Computed values

triclinic C6H12N4O8Sn [P-1] by PBEsol+D3(BJ) (remark: doubtful: it includes the strain energy of another functional's geometry) -> ΔE_f -0.37 eV/atom